Calculations on tetragonal SrAg2Ge2 (space group I4/mmm) ((101)-oriented single crystal, current in the (101) plane at 90° to [010], completely diffuse boundary scattering at the surfaces) with r2SCAN + a Boltzmann size-effect model (remark: not checked against measurements; its bulk resistivity comes from a calculation that missed its lab check) yield a thin-film resistivity at 295 K (5 nm thick) of 21.2 μΩ cm, a thin-film resistivity at 295 K (10 nm thick) of 15.9 μΩ cm and a thin-film resistivity at 295 K (20 nm thick) of 13.0 μΩ cm.
Calculations on a single Au adatom on the Al-terminated P21/m AuAl(001) surface (ideal surface cut, minimum-energy termination, setting with β = 92°) with PBEsol (remark: the same calculation in r2SCAN missed its lab check on pure metals' adatoms; its lowest form is Al vacancy plus Al adatom plus Au adatom; a lower path may exist; this ideal face wouldn't be stable in equilibrium) yield a migration barrier (along [010]) of 0.52 eV, an activation energy of diffusion, formation plus migration (along [010], stoichiometric crystal at 300 °C) of 0.83 eV, a migration barrier counted from the lowest metastable state on its path (along [010]) of 0.42 eV, a migration barrier (across [010]) of 0.98 eV, an activation energy of diffusion, formation plus migration (across [010], stoichiometric crystal at 300 °C) of 1.30 eV and a migration barrier counted from the lowest metastable state on its path (across [010]) of 0.89 eV.
With DD-r2SCAN, we obtain for interstitial Cl in diamond cubic Si (space group Fd-3m) (net spin 0 μB at charge +1 and 1 μB at charge 0) a transition level above valence band (+1/0) of 1.02 eV and a transition level below conduction band (+1/0) of 0.12 eV.
With transition-state theory on RPBE with r2SCAN+rVV10's prefactor, we obtain for a single Ir adatom at a B step (with a triangular microfacet), with Ge in every second site of its edge, of Ir(111) (remark: the same calculation in r2SCAN+rVV10 missed its lab check on barriers; the adatom is metastable, as it's lower once it enters or rearranges the surface; the added element's arrangement is assumed) a rate per path of hopping on the terrace (25 °C) of 8.3e+06 s⁻¹, a rate per path of hopping on the terrace (100 °C) of 1e+08 s⁻¹, a rate per path of hopping on the terrace (250 °C) of 1.8e+09 s⁻¹ and a rate per path of hopping on the terrace (400 °C) of 8.9e+09 s⁻¹.
Calculations on Cp-covered Al/Rh-terminated RhAl(110) (periodic surface cell of 1.01 square nanometres) with rev-vdW-DF2 yield a work function (1.0 per nm²) of 4.43 eV, a mean Bader charge per adsorbate (1.0 per nm²) of -0.42 e, a work function (2.0 per nm²) of 3.96 eV, a mean Bader charge per adsorbate (2.0 per nm²) of -0.71 e, a work function (3.0 per nm²) of 3.87 eV and a mean Bader charge per adsorbate (3.0 per nm²) of -0.60 e.
With r2SCAN-D4//PBE0-D3(BJ), we obtain for the gas-phase reaction Hf(NMe2)3(OMe) → HfH(NMe2)3 + HCHO (remark: not checked against measurements; the saddle lies below the separated products) an activation enthalpy at 298 K (one step) of 243.6 kJ/mol.
With harmonic transition-state theory on rev-vdW-DF2, we obtain for bond scission in SiH3N(CH3)2* yielding SiH2N(CH3)2* + H* on Si-terminated TiSi(210) (axes chosen so that b < c < a) (remark: this method missed its lab check on barriers) a log10 of the forward rate constant in s⁻¹ (200 °C) of 13.0, a log10 of the forward rate constant in s⁻¹ (300 °C) of 13.1, a log10 of the forward rate constant in s⁻¹ (400 °C) of 13.1, a log10 of the backward rate constant in s⁻¹ (300 °C, per site at unit coverages) of 10.7 and a log10 of the reaction probability per collision from the gas (300 °C) of 0.0.
With optB88-vdW//rev-vdW-DF2, we obtain for the elementary step cyclo[CCHCHCHCH]* + O* -> cyclo[CCCHCHCH]* + OH* on the Mo(110) surface (remark: not checked against measurements) a reaction energy (each species adsorbed separately) of 0.61 eV.
With RPBE, we obtain for the planar defect with a translation vector near [0.63 -0.63 0.5] derived from the (1 1 0) anti-phase boundary of shift 1/2[1 -1 1] in RuAl with the CsCl structure (remark: not checked against measurements; it slid to another displacement vector as it relaxed) an antiphase boundary energy of 0.559 J/m².
Calculations on the reaction MoI2* + H* → MoI* + HI* on Mo/N-terminated β-Mo2N(001) with harmonic transition-state theory on optB88-vdW//rev-vdW-DF2 (remark: the same calculation in rev-vdW-DF2 missed its lab check on barriers; the program warned about an electronic state; probably too high; only an estimate, as no saddle converged) yield a log10 of the forward rate constant in s⁻¹ (200 °C, per site at unit coverages) of -9.9, a log10 of the forward rate constant in s⁻¹ (300 °C, per site at unit coverages) of -5.7 and a log10 of the forward rate constant in s⁻¹ (400 °C, per site at unit coverages) of -2.7.
Calculations on the reaction NH3* + Br* → NH2* + HBr* on Si-terminated ZrSi2(021) (axes c < a < b) with RPBE//rev-vdW-DF2 yield an activation barrier from the separately adsorbed reactants of 1.43 eV.
Calculations on the gas-phase reaction GeCl3(NHiPr) → GeCl3(NH2) + propene with ωB97M(2)//PBE0-D3(BJ) (remark: not checked against measurements) yield an activation enthalpy at 298 K (one step) of 288.3 kJ/mol.